{"compound": "TiN (100), bare", "system": "reaction 2 C8H17S* → C16H34S* + S* at a full inhibitor layer of 1-octanethiol (bound by OctSH → C8H17S* + ½ H2; 5.6 per nm²), 1.78 nm² surface unit cell", "method": "transition-state theory on r2SCAN+rVV10", "remark": "this method missed its lab check on layers' densities and losses; a higher saddle may lie on the way; other bonds change too; the product can fall back, so it assumes a further step that takes 1 s; the products may lie far above their lowest places; with estimated vibrations", "log10 of the net rate per site in s⁻¹, ignoring competing reactions (150 °C)": -10.1, "log10 of the net rate per site in s⁻¹, ignoring competing reactions (250 °C)": -7.9, "log10 of the net rate per site in s⁻¹, ignoring competing reactions (350 °C)": -6.6, "log10 of the net rate per site in s⁻¹, ignoring competing reactions (450 °C)": -5.7}
{"compound": "pristine Cu(111)", "system": "reaction Cu(hfac)2 → Cu(hfac)* + hfac* (Cu(hfac)2 = bis(hexafluoroacetylacetonato)copper) at a full inhibitor layer of aniline (bound by aniline → C6H6N* + ½ H2; 5.4 per nm²), 1.48 nm² surface unit cell", "method": "optB88-vdW//r2SCAN+rVV10", "remark": "not checked against measurements; a lower path may exist; an inhibitor lifts off the surface, over an unknown barrier; from a constrained structure, not a true saddle; includes a rearrangement of the surface; the inhibitors move aside, over an unknown barrier", "transition-state energy (relative to the separated reactants) [eV]": 5.57, "shift of the transition-state energy by the inhibitor (inhibited less uninhibited surface, each at its best site) [eV]": 7.33}
{"compound": "hydroxylated m-HfO2(-111) (2.3 terminal OH/nm², 2.3 bridging OH/nm²)", "system": "reaction Ru(dmbd)(CO)3 → Ru(dmbd)(CO)2* + CO (Ru(dmbd)(CO)3 = tricarbonyl(2,3-dimethylbutadiene)ruthenium), surface cell area 1.31 nm², p = 10 Pa", "method": "transition-state theory on optB88-vdW//r2SCAN+rVV10", "remark": "r2SCAN+rVV10 missed its lab check on sticking probabilities; with estimated vibrations", "Arrhenius activation energy of the reaction from the adsorbed state (250 °C) [eV]": 1.42, "log10 of the rate constant of the reaction from the adsorbed state in s⁻¹ (250 °C)": -0.1, "log10 of the reverse rate constant in s⁻¹ (250 °C)": 5.0, "log10 of the reaction probability per collision (250 °C)": -9.6}
{"compound": "bare Ru(0001)", "system": "reaction Ru(tmm)(CO)3 → C7H5O3Ru* + H* (by C-H scission; Ru(tmm)(CO)3 = tricarbonyl(trimethylenemethane)ruthenium) at a full inhibitor layer of 1-octanethiol (bound by OctSH → C8H17S* + ½ H2; 5.7 per nm²), less one molecule per cell,, 1.57 nm² cell", "method": "rev-vdW-DF2//r2SCAN+rVV10", "remark": "not checked against measurements; the inhibitors move aside, over an unknown barrier; the reference layer relaxed to a lower form", "reaction energy (from the separated reactants to the adsorbed products) [eV]": 0.57}